First-principles data

SevenNet-l3i5 (machine-learned potential) run on ordered Ba₀.₇₅Sr₀.₂₅O₂ (Fmmm, no. 69) (remark: doubtful: the cell and its end members may not have kept one structure) finished: energy relative to the composition-weighted average of SrO₂ and BaO₂ in their Immm forms = 12.07 meV atom⁻¹